Computed values

* gaseous Nb(O)Et3, name: triethyloxoniobium: G0W0@ωB97X-D3(BJ)//ωB97X-D3(BJ) (remark: not checked against measurements) BE of occupied level 7 (levels counted from the highest, degeneracies grouped) 13.2 eV, BE of occupied level 8 (levels counted from the highest, degeneracies grouped) 14.6 eV, BE of occupied level 9 (levels counted from the highest, degeneracies grouped) 14.8 eV, BE of occupied level 10 (levels counted from the highest, degeneracies grouped) 15.3 eV, BE of occupied level 11 (levels counted from the highest, degeneracies grouped) 15.6 eV, BE of occupied level 12 (levels counted from the highest, degeneracies grouped) 20.0 eV
* missing Si atom near the Al₂O₃/4H-SiC(0001) interface, z = 3.3 Å on the 4H-SiC side of interface 1 (Si-face (0001) 4H-SiC against Al₂O₃), bonded to 4 C atoms: HSE (remark: one site in one model; this method missed its lab check) E(-1/-2) − E_V in terms of the 4H-SiC valence band edge 2.23 eV, -1/-2 transition level below the CBM of 4H-SiC 0.90 eV, (-1/-2) charge transition level above the a-Al₂O₃ VBM 3.78 eV, trap depth below the conduction band of amorphous Al₂O₃, -1/-2 transition 1.66 eV, E(-2/-3) − E_V in terms of the 4H-SiC valence band edge 2.74 eV, -2/-3 transition level below the CBM of 4H-SiC 0.40 eV
* a-SiO₂ with 4.1 surface OH sites per nm², band of the O-H stretch of OH bonded to Si (one mode per cell) at the reacting site after the step O-H* + O-HfI3* → (O)2HfI2* + HI (earlier: HfI4 binds at O-H and loses I as HI), lateral cell size 1.5 nm²: r2SCAN+rVV10 (remark: such values missed their lab check in r2SCAN+rVV10; one small patch, and a learned potential made the glass; the product may have lower forms) harmonic frequency ω 3797 cm^-1, anharmonic frequency (Morse estimate) 3604 cm^-1, harmonic freq. (deuterated, H → D) 2765 cm^-1
* alpha-aluminum oxide (space group R-3c), fluorine–calcium defect pair (F(O)–Ca(Al)), in the q = 0 charge state: r²SCAN (remark: such values missed their lab check) initial-state O 1s BE shift vs. pristine bulk (one atom at 2.4 Å from the defect center, lower-valued of 2 distinct environments there) -0.60 eV, initial-state O 1s core-level binding energy shift relative to the pristine crystal for an atom 2.4 Å from the defect center (higher value of 2 inequivalent site types at that distance) -0.42 eV, initial-state O 1s BE shift vs. pristine bulk (one atom at 2.6 Å from the defect center, lower-valued of 2 distinct environments there) -0.80 eV, initial-state O 1s core-level binding energy shift relative to the pristine crystal for an atom 2.6 Å from the defect center (higher value of 2 inequivalent site types at that distance) 0.42 eV, initial-state chemical shift of the oxygen 1s binding energy for one atom 2.7 Å from the centre of the defect, referenced to the perfect lattice -0.82 eV, initial-state chemical shift of the oxygen 1s binding energy for one atom 2.8 Å from the centre of the defect, referenced to the perfect lattice 0.25 eV
* cubic hafnium mononitride (space group Fm-3m), free-standing (100) slab, 0.23 nm thick,, 1 monolayer, 300 K, transport along [001]: PBEsol on rescaled r2SCAN geometries (remark: not checked against measurements; functionals differ widely on its moments) Sharvin conductance per unit width 4.14 G₀/nm, ballistic conductance per unit cross-sectional area 1.43 ×10¹⁵ S/m², conductance per unit cross section relative to bulk in the ballistic limit 1.33, conductivity ratio σ/σ_bulk assuming equal, constant relaxation times 0.672
* unsupported (-101) nanosheet comprising 8 cationic layers of m-HfO₂ (P21/c), 3 H₂O(ads) per side per cell, cell area 35 Å²: r2SCAN on r2SCAN+rVV10 geometries (remark: not checked against measurements; sensitive to the arrangement of H) size of the vacuum-level shift from one face to the other 0.01 eV
* amorphous InZnO_x (In/Zn = 1/5), O atom (neighbours Zn at 1.93 Å (which has 3 O), Zn at 2.01 Å (5 O), In at 2.03 Å (4 O); 2.36 Å from the defect) at an O vacancy with one H 3.3 Å away (charge 0; as H on metal; the missing O was bonded to 4 Zn; the metals nearest to the vacant site are In at 1.8 Å, Zn at 2.0 Å, Zn at 2.1 Å, In at 2.5 Å and Zn at 3.4 Å): r²SCAN (remark: a learned potential made the glass; it may ionize in a larger cell; this form is never the stable one in HSE06) integrated s spin density within the atom's PAW sphere 0.002 electrons, p spin population ρ_p inside the atom's PAW sphere 0.074 electrons
* CH₃CH₂OH(ad) → CH₃CHOH(ad) + H(ad) on Cp/Ru(0001) (Cp precoverage 1.9 × 10¹⁴ cm⁻²), simulation cell of 1.59 nm² in the surface plane: optB88-vdW//rev-vdW-DF2 (remark: the same calculation in rev-vdW-DF2 missed its lab check on clean surfaces' barriers; any barrier to entering the layer is left out) TS energy vs. gas-phase reactant 0.08 eV